Computed values

Calculations on W substituting for Cu at the Σ5 (310)[001] symmetric tilt grain boundary in θ-CuAl$_2$ (substituting for Cu on the boundary plane, one solute atom per 0.91 nm²) with r2SCAN (remark: not checked against measurements) yield a bulk-to-segregation-site energy difference for the solute, substitutional in bulk CuAl$_2$ as reference (negative = exothermic segregation) of -0.11 eV.